FrLiHgSe₂ (I4̄m2, no. 119)
functional: PBEsol
C33: 35.40 GPa
C44: 14.54 GPa
Hill-averaged Poisson ratio: 0.252
longitudinal wave speed c_L in a polycrystal: 2.560 km s⁻¹
polycrystalline shear wave velocity: 1.474 km s⁻¹
elastic Debye temperature θ_D: 160.1 K

MnFe₃Pt₂Al₆ (I4mm, no. 107)
functional: BEEF-vdW
remark: doubtful: it includes the strain energy of another functional's geometry
formation energy: -0.53 eV atom⁻¹

HfNbTe4 (P-3m1), neutral Nb vacancy, 24-atom cell, from the pure elements
functional: rVV10
formation enthalpy: 1.76 eV

Ca₂Ti₃PbO₁₀ (P1̄, no. 2)
functional: HSE06
remark: doubtful: it includes the strain energy of another functional's geometry
mixing energy relative to CaTi₂O₅ and CaPb₂O₅ in the P1̄ structure: 2.640 meV per atom

ScO₂ (C2/m, no. 12)
functional: PBEsol+U
volume per atom: 10.4 Å³ per atom

Ge₇Si₄C₃ (R3m, no. 160), neutral vacancy on the germanium sublattice (V_Ge) (site 2 of 7), 42-atom cell, μ_i = μ_i(pure element)
functional: HSE06
remark: doubtful: it includes the strain energy of another functional's geometry
formation enthalpy: 1.75 eV

YTaN₂ (R3̄m, no. 166)
functional: PBEsol
elastic Debye temperature θ_D: 552.4 K

NiAg₁₁Sn₄ (Pmm2, no. 25), gold substitutional on silver (Au_Ag) (site 1 of 7), 1/22 substitution
functional: PBEsol
DOS near E_F (about ±0.4 eV): 0.323 states/eV per atom